Crystal, Space group, System, Method, Result, expt.
Fe3Co4, I4/mmm, "neutral cobalt monovacancy (14-fold site), 35 atoms per supercell", MS-B86bl, DOS near EF (about ±0.4 eV) 0.479 states/eV per atom; spin polarization near the Fermi level -40.32 %; total spin magnetic moment of the cell 77.11 μ_B; largest atomic spin magnetic moment 2.942 μ_B, -
Hf6ZrCN6, Cm, "nitrogen-site sulfur (site 2 of 6), 1 in every 18 substituted", r2SCAN+SOC, DOS near EF (about ±0.4 eV) 0.278 states/eV per atom, -
Sr2TiPd3As4, P-4m2, -, r2SCAN+rVV10, DOS near EF (about ±0.4 eV) 0.438 states/eV per atom, -
BaNi3Ge2, P6_3/mmc, -, r2SCAN+rVV10, DOS near EF (about ±0.4 eV) 0.609 states/eV per atom, -
HfZrAg, P4/nmm, "neutral hafnium monovacancy, 24 atoms per supercell", DFT (PBEsol), DOS near EF (about ±0.4 eV) 0.899 states/eV per atom, -
Zr4IrPt, P4/mcc, -, SG4, DOS near EF (about ±0.4 eV) 1.201 states/eV per atom, -
η-Fe5Si3, -, -, DFT-LDA, DOS near EF (about ±0.4 eV) 1.047 states/eV per atom; spin polarization near the Fermi level -28.29 %; largest atomic spin magnetic moment 1.614 μ_B, "ordered moment 1.05 μB (D8_8 (Mn5Si3 type), for Fe, 0 K, 4d site)"
Sc4ZrCu5, P4/mmm, -, r2SCAN meta-GGA, DOS near EF (about ±0.4 eV) 0.815 states/eV per atom, -
HfMoGa6, P4/mmm, -, HSE06 hybrid DFT, DOS near EF (about ±0.4 eV) 0.272 states/eV per atom, -
Ta4FeCo, I422, -, DFT (PBEsol), DOS near EF (about ±0.4 eV) 1.046 states/eV per atom, -
La2Ir3PtSn4, P-4m2, -, HSE06 hybrid DFT, DOS near EF (about ±0.4 eV) 0.514 states/eV per atom, -
Nb2WS5Se, Cm, "neutral Nb vacancy, 36-atom cell", rVV10, DOS near EF (about ±0.4 eV) 0.608 states/eV per atom, -
TiTaRu6, P4/mmm, "Pd substituting for Ru (next to 8 Ru and 4 Ti), 1 in 24", TM, DOS near EF (about ±0.4 eV) 1.132 states/eV per atom, -
Y4Au3Al, Pmm2, "In substituting for Au (site 1 of 3), 1 in 12", HISS, DOS near EF (about ±0.4 eV) 0.575 states/eV per atom, -
Ca2IrB, R3m, "boron-site carbon, 1 in every 13 substituted", HSE06 hybrid DFT, DOS near EF (about ±0.4 eV) 0.443 states/eV per atom, -
YCo2Zn, R3m, "neutral zinc-on-cobalt antisite (site 1 of 2), 32 atoms per supercell", DFT (PBEsol), DOS near EF (about ±0.4 eV) 0.936 states/eV per atom; spin polarization near the Fermi level -25.69 %; total spin magnetic moment of the cell 15.38 μ_B; largest atomic spin magnetic moment 1.250 μ_B, -
MgCoZn12, C2/m, "neutral cobalt-on-zinc antisite (site 2 of 4), 28 atoms per supercell", HSE06 hybrid DFT, DOS near EF (about ±0.4 eV) 0.237 states/eV per atom, -
Ba3Ag8Ga3, P-1, "neutral silver monovacancy (next to 4 Ag, 5 Ba and 1 Ga), 28 atoms per supercell", r2SCAN meta-GGA, DOS near EF (about ±0.4 eV) 0.471 states/eV per atom, -
CaLa13Zr2, Amm2, small pair separation, DFT (PBEsol), DOS near EF (about ±0.4 eV) 1.488 states/eV per atom, -
TiIr7, Fm-3m, "iridium-site nickel (next to 10 Ir and 2 Ti), 1 in every 28 substituted", DFT (PBEsol), DOS near EF (about ±0.4 eV) 0.757 states/eV per atom, -
Zr2AuAl2, C2/m, "gold-site gallium, 1 in every 6 substituted", r2SCAN meta-GGA, DOS near EF (about ±0.4 eV) 0.547 states/eV per atom, -
Y4RuIr2, R-3m, "neutral Y-on-Ir antisite, 28-atom cell", HSE12s, DOS near EF (about ±0.4 eV) 0.510 states/eV per atom, -
CaYPt4Sn2, P-6m2, "Au substituting for Pt (next to 3 Ca, 4 Pt, 3 Sn and 1 Y), 1 in 16", rev-vdW-DF2, DOS near EF (about ±0.4 eV) 0.472 states/eV per atom, -
Zr4CN3, P4/mmm, "carbon-site boron, 1 in every 4 substituted", DFT-LDA, DOS near EF (about ±0.4 eV) 0.302 states/eV per atom, -